Simulation summary

We ran r²SCAN+D4 on PtIBr in Pc, #7 and found that its volume is 29 Å^3/atom.

When Mn2Hg15O3 in P1, #1 is calculated with r2SCAN meta-GGA, the theoretical density is 11.84 g/cm^3, the energy of cohesion is 1.57 eV atom⁻¹ and the electronic density of states at the Fermi level N(EF) is 0.253 per eV per atom.

We ran PBEsol+DMFT at 600 K, paramagnetic on YMn3Al4O12 in Im-3 and found that its largest DMFT instantaneous local moment m_inst along the spin quantisation axis is 4.04 μB, its maximum persistent local moment μ_loc (one Cartesian component, paramagnetic DMFT) is 4.0 μB and its paramagnetic DFT+DMFT gap is 3.0 eV.

When SrPd2ZnGa in I4mm, #107 is calculated with r2SCAN meta-GGA, the volume is 20 Å^3/atom.

When SrSe2O5 in P-1, #2 is calculated with r²SCAN+rVV10, the G is 22 GPa and the Young modulus is 54 GPa.

When Mn4RhBi4 in P63/mmc, #194 is calculated with r2SCAN meta-GGA, the volume is 22 Å^3/atom.

We ran GGA-PBE on LiCrVF6 in R3, #146 and found that its magnetic moment is 0.7 μB/atom.

We ran r2SCAN meta-GGA on LiNbOsSn in F-43m and found that its magnetic moment is 0.0 μB/atom.